Simulation summary

formula, space group, theory, remark, result
orthorhombic V3Ta2B6, "Cmmm, #65", r2SCAN, -, elastic stiffness constant C11 641 GPa; elastic stiffness constant C12 110 GPa; elastic stiffness constant C13 149 GPa; elastic stiffness constant C22 626 GPa; elastic stiffness constant C23 171 GPa; elastic stiffness constant C33 500 GPa
Na2TlIrF8, Cmmm, r2SCAN, -, volume 14.3 A^3/atom
cubic Bi4Ni3Zr3, "I-43d, #220", r2SCAN shifted to the HSE06 gap, -, direct optical absorption coefficient α at λ = 589 nm 85 per μm; theoretical maximum power conversion efficiency of a 0.5 μm thick solar cell from direct absorption 16.4 %
Sr4Au, Pm-3m, r2SCAN, -, N(EF) including spin-orbit coupling 0.74 per eV per atom
FeNbTe3, P21/m, r2SCAN+rVV10, -, net magnetization 0.00 μB/atom
orthorhombic MnPb5Sb2O11, "Cmcm, #63", r2SCAN+U shifted to the HSE06 gap, -, calculated absorption threshold measured from the band-gap energy 0.79 eV; direct absorption edge (α = 10 μm⁻¹) 3.97 eV; direct optical absorption coefficient α at λ = 589 nm 0.00 per μm; theoretical maximum power conversion efficiency of a 0.5 μm thick solar cell from direct absorption 3.4 %
RbAgGeF6, P312, HSE06, -, calculated band gap 5.00 eV
V3Ga, P4/mmm, r2SCAN, -, Vzz at the Ga nucleus 3.64 ×10²¹ V/m²; ηQ(Ga) 0.00; magnitude of e²qQ/h at the Ga site 15.1 MHz; Ga NQR frequency ν_NQR (highest line) 7.53 MHz
orthorhombic PtBiTe, "Pmn21, #31", r2SCAN+rVV10, -, CIE L* 78; color coordinate a* 3; colour coordinate b* -2; CIELAB chroma C* 4
tetragonal Au2YSr, "P4/mmm, #123", r2SCAN, -, formation energy from the elements -0.84 eV per atom
YCu2ZnGa, Imm2, r2SCAN, -, reflectivity (450 nm) 40 %; reflectivity (550 nm) 63 %; reflectivity (633 nm) 76 %; reflectivity (650 nm) 77 %
C4H12I4PtS2, P21/c, r2SCAN+rVV10, -, number of electrons in occupied 5p states per I atom 5.3; occupied I 5p band center relative to the valence band maximum -1.25 eV
CaAg2TiF8, P2/m, r2SCAN, -, Vzz at the Ag nucleus 7.63 ×10²¹ V/m²; ηQ(Ag) 0.26; Vzz at the Ca nucleus -6.25 ×10²¹ V/m²; ηQ(Ca) 0.78; magnitude of e²qQ/h at the Ca site 6.17 MHz; Ca NQR frequency ν_NQR (highest line) 1.24 MHz
rhombohedral AgLaSeS, "R-3m, #166", r2SCAN, -, r2SCAN Eg w/o SOC 2.10 eV
tetragonal MoLa2O6, "I41/acd, #142", r2SCAN shifted to the HSE06 gap, -, RI (long-wavelength limit) 2.08; ε∞ 4.35; n(589 nm) 2.14; zero-frequency electronic birefringence Δn(0) 0.070; 589 nm birefringence 0.080; νd 28
tetragonal NiLaBaO4, "I4mm, #107", r2SCAN+U, -, spectral extent of optical hyperbolicity 0.46 eV; average interband dielectric loss factor ε″ over the 800–2500 nm band 3.4
orthorhombic AmZnCsTe3, "Cmcm, #63", r2SCAN+rVV10, -, electronic DOS at the Fermi energy 0.41 per eV per atom
Si2BAs, I-42d, r2SCAN+SOC, -, r2SCAN band gap with spin-orbit coupling 0.22 eV
Nb9O21(PO4), C2, r2SCAN, -, elastic stiffness constant C46 0.0 GPa
rock salt ErSb, -, r2SCAN+rVV10, -, Er 5d partial density of states at the Fermi level per eV per Er atom 0.13; Sb 5s partial density of states at the Fermi level per eV per Sb atom 0.00; Sb 5p partial density of states at the Fermi level per eV per Sb atom 0.088
monoclinic Sc2MnSe4, "C2/m, #12", HSE06, -, calculated band gap 1.69 eV
hexagonal Ga2NiLa6, "P-62m, #189", r2SCAN, -, electronic DOS at the Fermi energy 0.89 per eV per atom
monoclinic MoFrBr6, "C2/c, #15", r2SCAN+U+rVV10, -, number of electrons in occupied 4d states per Mo atom 4.6; number of electrons in occupied 4p states per Br atom 5.3; occupied Br 4p band center relative to the valence band maximum -1.76 eV
orthorhombic ZnRuMg, "Imma, #74", r2SCAN, "metallic, and in good metals electrons carry most of the heat", electron thermal conductivity ke at 300 K (WF law) 45 W/mK; Pugh's ductility index (B/G) 2.20; longitudinal sound velocity 5.55 km/s; transverse elastic wave velocity vt 2.95 km/s; average speed of sound 3.30 km/s; Debye temperature TD 393 K; lower limit of lattice thermal conductivity 1.0 W/mK